{"compound": "dissociation of adsorbed N2H4 into adsorbed NH2NH and H on Cl-precovered Rh(211) (5.6 Cl atoms per nm²)", "system": "simulation cell of 1.07 nm² in the surface plane", "method": "r²SCAN+rVV10//rev-vdW-DF2", "remark": "not checked against measurements; the slab's lower magnetic state isn't used", "ΔE_r (each adsorbed species calculated separately) [eV]": 0.12}
{"compound": "Si(100)-(2×1), with one H on each dimer atom", "system": "etch step (*Si)2(*SiH)Si• + FNO(g) → (*Si)2(*SiH)SiF + NO(g) (the dangling bond taking F from FNO), 1.18 nm² cell", "method": "rev-vdW-DF2//r²SCAN+rVV10", "remark": "not checked against measurements; other bonds change too", "E_rxn (non-interacting products minus non-interacting reactants) [eV]": -2.60, "energy of the adsorbed products relative to the separated reactants [eV]": -4.18, "desorption energy E_des of the volatile product [eV]": 1.58}
{"compound": "CH2NCH2* dissociation to CH2NCH* + H* at the (111) surface of platinum", "method": "r²SCAN+rVV10//rev-vdW-DF2", "remark": "not checked against measurements", "ΔE_r (each adsorbed species calculated separately) [eV]": -0.14}
{"compound": "transfer of one hydrogen atom from a ligand of adsorbed Co(acac)3 onto the Co(0001) surface to leave adsorbed Co(CH3C(O)CHC(CH2)O)(acac)2", "system": "acac: acetylacetonate", "method": "r²SCAN+rVV10//rev-vdW-DF2", "remark": "this method puts whole depositions too far uphill; its magnetic state may differ from rev-vdW-DF2's", "ΔE_r (each adsorbed species calculated separately) [eV]": -0.44}
{"compound": "reaction Ru(tmm)(CO)* → Ru(CO)* + tmm* on Al/Ru-terminated RuAl(110)", "system": "tmm: trimethylenemethane", "method": "r²SCAN+rVV10//rev-vdW-DF2", "remark": "this method puts whole depositions too far uphill; the slab's lower magnetic state isn't used", "ΔE_r (each adsorbed species calculated separately) [eV]": 0.69}
{"compound": "pristine TiN(100) surface", "system": "reaction TiCl4 → TiCl3* + Cl* (dissociative adsorption), 1.16 nm² slab cell", "method": "r²SCAN+rVV10", "remark": "not checked against measurements; a structure isn't fully relaxed", "overall reaction energy, from the separated reactants to the product [eV]": -3.33}
{"compound": "elementary step Al(CH3CH(CH2)CH3)3Br(ads) → Al(CH3CH(CH2)CH3)2Br(ads) + CH3CH(CH2)CH3(ads) on ZrAl3(110) (D0₂₃ structure, Al termination)", "method": "r²SCAN+rVV10//rev-vdW-DF2", "remark": "this method puts whole depositions too far uphill", "ΔE_r (each adsorbed species calculated separately) [eV]": -0.64}
{"compound": "dissociation of adsorbed CH3CH2OH into CH3CHOH* and H* on Ru(0001) bearing 1.3 2,4-dimethylpentadienyl per nm²", "system": "1.59 nm² cell, dmpd: 2,4-dimethylpentadienyl", "method": "optB88-vdW//rev-vdW-DF2", "remark": "not checked against measurements", "ΔE_r (each adsorbed species calculated separately) [eV]": -0.02}
{"compound": "β-Si3N4(10-10) slab capped with 4.5 NH2/nm² and 4.5 NH/nm²", "system": "etch step (*N)2SiF2 + HF(g) → (*N)SiF3 + *NH (HF breaking the Si-N back bond, with a neighbouring group of the surface as the proton's relay; once the site has reacted with 1 HF), periodic slab with a lateral area of 1.32 nm²", "method": "RPBE//r²SCAN+rVV10", "remark": "not checked against measurements; other bonds change too", "energy change on forming the product from the separated reactants at the most favourable site identified [eV]": -0.79}
{"compound": "α-cristobalite SiO2(101) with 4.9 NH2 per nm²", "system": "etch step (*O)2SiF2 + HCl(g) → (*O)SiClF2 + *OH (HCl breaking the Si-O back bond; once the site has reacted with 1 HF), 1.63 nm² cell", "method": "HSE06-D3(BJ)//r²SCAN+rVV10", "remark": "not checked against measurements; the surface is metastable, as it has a lower form", "energy of the product state with respect to the non-interacting reactants [eV]": 0.53, "energy change on forming the product from the separated reactants at the most favourable site identified [eV]": 0.02}
{"compound": "surface reaction CoH(PF3)4_ads → Co(PF3)4_ads + H_ads on CoSi2(110), Co/Si termination", "method": "r²SCAN+rVV10//rev-vdW-DF2", "remark": "this method puts whole depositions too far uphill", "ΔE_r (each adsorbed species calculated separately) [eV]": 0.26}
{"compound": "hydroxylated monoclinic ZrO2(-111), with 4.5 bridging OH per nm²", "system": "reaction O-H* + AlEt3 → O-AlEt2* + C2H6 (first ligand exchange), 1.33 nm² cell", "method": "rev-vdW-DF2//r²SCAN+rVV10", "remark": "not checked against measurements", "E_rxn (non-interacting reactants to non-interacting products) [eV]": -3.09, "ΔE (separated reactants → adsorbed products, before desorption) [eV]": -3.30, "E_des of the gas-phase product [eV]": 0.20}
{"compound": "the reaction SiHI2* → SiI2* + H* on Si-terminated Mo3Si(110) precovered with 11.8 Si per nm²", "system": "1.35 nm² cell", "method": "r²SCAN+rVV10//rev-vdW-DF2", "remark": "not checked against measurements; the surface itself rearranges; an adsorbed state may be short-lived", "ΔE_r (each adsorbed species calculated separately) [eV]": -0.19}
{"compound": "surface reaction Hf(NH3)Br2_ads → Hf(NH3)Br_ads + Br_ads on HfN(100), Hf/N termination", "method": "optB88-vdW//rev-vdW-DF2", "remark": "this method puts whole depositions too far uphill", "ΔE_r (each adsorbed species calculated separately) [eV]": 0.66}
{"compound": "elementary step CH2C* + * → CHC* + H* on Ni2Al3(10-11) with Al termination", "method": "optB88-vdW//rev-vdW-DF2", "remark": "not checked against measurements", "ΔE_r (each adsorbed species calculated separately) [eV]": 0.54}
{"compound": "CH3OH(a) → CH3(a) + OH(a) on Mo(321) precovered with 3.6 × 10¹⁴ N(CH3)2/cm²", "system": "simulation cell of 1.11 nm² in the surface plane", "method": "r²SCAN+rVV10//rev-vdW-DF2", "remark": "not checked against measurements", "ΔE_r (each adsorbed species calculated separately) [eV]": -2.45}
{"compound": "Ti(CH3)Cl3* + H* -> Ti(CH3)Cl2* + HCl* on Si/Ti-terminated Ti5Si3 (0001)", "method": "r²SCAN+rVV10//rev-vdW-DF2", "remark": "this method puts whole depositions too far uphill; run without spin, with rev-vdW-DF2's change with spin added; the program warned about an electronic state", "ΔE_r (each adsorbed species calculated separately) [eV]": 1.91}
{"compound": "N(CH3)2 loss from adsorbed Al(N(CH3)2)(Cp) to give Al(Cp)* + N(CH3)2* on Al-terminated NiAl(100)", "method": "optB88-vdW//rev-vdW-DF2", "remark": "this method puts whole depositions too far uphill; an adsorbate's ring lies on the surface, and has nearly left its metal", "ΔE_r (each adsorbed species calculated separately) [eV]": 0.17}
{"compound": "otherwise clean AlN(10-10) surface", "system": "reaction Mg(C5H5)2(g) + NH2* → NH(MgC5H5)* + C5H6(g) (exchange with a surface group; the two bonds swap partners) at a surface Al atom, neighbouring N capped by H, 1.23 nm² simulation cell", "method": "RPBE//r²SCAN+rVV10", "remark": "not checked against measurements", "reaction energy with both reactants and products at infinite separation [eV]": 1.29, "reaction energy ΔE, separated reactants → adsorbed products (before desorption) [eV]": 1.16, "desorption energy of the gas-phase product [eV]": 0.14}
{"compound": "elementary step Mo(NH)(CO)4* → Mo(NH)(CO)3* + CO* on the Mo/N termination of β-Mo2N(001)", "method": "optB88-vdW//rev-vdW-DF2", "remark": "this method puts whole depositions too far uphill", "ΔE_r (each adsorbed species calculated separately) [eV]": -0.37}
{"compound": "SiCl2I* → SiCl2* + I* on the Mo/Si-terminated (110) surface of tetragonal MoSi2", "method": "rev-vdW-DF2", "remark": "not checked against measurements", "ΔE_r (each adsorbed species calculated separately) [eV]": -0.01}
{"compound": "elementary step SiBrCH3(ad) → CH3(ad) + SiBr(ad) on HfSi(210) terminated by Si atoms (axis order b < c < a)", "method": "r²SCAN+rVV10//rev-vdW-DF2", "remark": "not checked against measurements", "ΔE_r (each adsorbed species calculated separately) [eV]": 0.86}
{"compound": "otherwise uncovered germanium (001) surface with 2×1 periodicity", "system": "reaction SnH3* → SnH2* + H* (decomposition of an adsorbed fragment; the group's H moves to a surface Ge atom that is bonded to its site, and its Sn atom bonds to a surface Ge atom that is bonded to its site) at neighbouring atoms of two dimers in one row (Ge-SnH3 and Ge-H), 2.56 nm² slab cell", "method": "HSE06-D3(BJ)//r²SCAN+rVV10", "remark": "not checked against measurements; a state with two lone dangling bonds may have a lower, spin-polarized form", "E_rxn [eV]": -0.16}